Calculated properties

r2SCAN+D3(BJ) gives In₂Se₂S (Cm, monoclinic) an In-site bond distance averaged over the first neighbor shell of 2.661 Å.
r2SCAN predicts that In3BN2As2 (Cm) has an In-site bond distance averaged over the first neighbor shell of 2.223 Å.
r2SCAN gives Al₃InN₂As₂ (Cm, monoclinic) an In-site bond distance averaged over the first neighbor shell of 2.193 Å.
r2SCAN gives In₃AlGeO₈ (Cm, monoclinic) an In-site bond distance averaged over the first neighbor shell of 2.099 Å.
r2SCAN predicts that Bi₃In₃Cd₃SeS₂ (Cm, monoclinic) has an In-site bond distance averaged over the first neighbor shell of 2.709 Å.